DFT results

[r2SCAN+rVV10] BCl3 adsorbed on Si(111), with one F on each top Si atom, coverage 0.87 per nm², intact (remark: not checked against measurements; an idealized termination; at best metastable, as a reacted form is lower in r2SCAN+rVV10): E_ads (negative for stable adsorption) = -0.24 eV
[r2SCAN+rVV10//rev-vdW-DF2] CO2 adsorbed on O-precovered (17.0 nm⁻²) Si-terminated Mo3Si(110), supercell area of 1.35 nm² (remark: the same calculation in rev-vdW-DF2 missed its lab check on clean surfaces; the surface itself rearranges; the layer rearranges into a lower form than its reference; an adsorbed state may be short-lived; the layer has a lower arrangement that the search missed; the search may have missed a lower arrangement of the layer; may include a further rebuilding of the surface): adsorption energy (negative values indicate binding) = -0.37 eV
[rev-vdW-DF2//r2SCAN+rVV10] Si2H6-adsorbed slab of hydroxylated β-Ga2O3(010) with 5.8 terminal OH and 5.8 bridging OH per nm², 0.73 intact molecules per nm² (remark: not checked against measurements): E_ads (negative for stable adsorption) = -0.41 eV
[RPBE//rev-vdW-DF2] Zr(CH3O)(MeCp)2(CH3) adsorbed on Si-terminated ZrSi2(021) (axes c < a < b) (remark: the same calculation in rev-vdW-DF2 missed its lab check): adsorption energy (negative values indicate binding) = 0.06 eV, energy of formation from Zr(s), CH4(g), H2O(g) and H2(g) = 13.61 eV
[ωB97M-V//r2SCAN+rVV10] adsorbed Cl2 on a fluorinated monoclinic ZrO2 (-111) surface carrying 18.0 F atoms per nm², 0.75 intact molecules per nm² (remark: not checked against measurements; the surface is metastable, as it has a lower form): E_ads (negative for stable adsorption) = -0.37 eV
[RPBE//rev-vdW-DF2] WOF4 on Si-terminated tetragonal WSi2(112) with 7.2 preadsorbed H atoms per nm², supercell area of 1.24 nm² (remark: the same calculation in rev-vdW-DF2 missed its lab check on clean surfaces): adsorption energy (negative values indicate binding) = 0.06 eV
[rev-vdW-DF2//r2SCAN+rVV10] MoF6 adsorption on clean P6_3mc ZnO(10-10), 0.75 intact molecules per nm² (remark: not checked against measurements; at best metastable, as a reacted form is lower in r2SCAN+rVV10; a bond of the surface opens): E_ads (negative for stable adsorption) = -1.72 eV
[rev-vdW-DF2] atomic I surface species on the Al-terminated (100) face of NiAl (remark: this method missed its lab check): adsorption energy (negative values indicate binding) = -3.34 eV, formation energy ΔE_f with respect to gaseous HI and H2 = -2.22 eV